DFT results

When Au3NbSeTe3 (R3m) is calculated with DD-RSH-CAM, the calculated minimum direct band gap is 1.877 eV.
When Ca2BiSbO6 (R-3) is calculated with B3PW91, the calculated minimum direct band gap is 4.584 eV and the median of the energy distribution of optical transitions is 8.840 eV.
We ran DFT-PBEsol on monoclinic Au2HgSiSSe3 (Cm) (remark: doubtful: it relaxed to a cell whose proportions differ from the given one's by over 8%) and found that its calculated minimum direct band gap is 0.451 eV.
We ran r2SCANh on In3Ga2N5 (I-4m2) and found that its calculated minimum direct band gap is 1.017 eV.
We ran DFT (LDA) on monoclinic Zn6S3SeTe2 (Cm) and found that its calculated minimum direct band gap is 0.718 eV.
When tetragonal magnesium cadmium zinc oxide MgCdZn2O4 (I-4m2) is calculated with TASK, the calculated minimum direct band gap is 3.653 eV.
When trigonal lanthanum lutetium scandium oxide La3LuSc2O9 (P3m1) is calculated with WC, the calculated minimum direct band gap is 2.787 eV.
When tetragonal magnesium cadmium zinc selenide Mg2CdZn2Se5 (I-4m2) (in the unit cell of Mg2CdZn2S5) is calculated with B3PW91, the calculated minimum direct band gap is 3.525 eV.
When orthorhombic Au2ZnSiSe4 (Pmn21) (-3% strain along the [001] axis, no transverse cell relaxation) is calculated with Hartree-Fock, the calculated minimum direct band gap is 7.742 eV.
When anti-B-sesquioxide-type Mg3N2 is calculated with DFT-HSE06, the calculated minimum direct band gap is 2.704 eV and the directionally averaged hole effective mass (harmonic mean) is 0.590 m0. When Mg3N2 (anti-bixbyite, Ia-3) is measured, the band gap is 2.8 eV.
When rhombohedral magnesium lanthanum hafnium oxide MgLa2HfO6 (R3) is calculated with DD-r2SCANH, the calculated minimum direct band gap is 7.268 eV and the median of the energy distribution of optical transitions is 11.26 eV.
When monoclinic B6P5As (Cm) ([001]–[010] shear strain: +3.38%) is calculated with evGW@r2SCAN, the calculated minimum direct band gap is 2.197 eV.